Within SevenNet-0 (machine-learned potential), orthorhombic ReRu2Si2Y (Cmmm) (-2% uniaxial deformation along [100]) is found to have an energy relative to the unstrained cell of 2.720 meV/atom and a uniaxial stress, positive in tension of -2.694 GPa.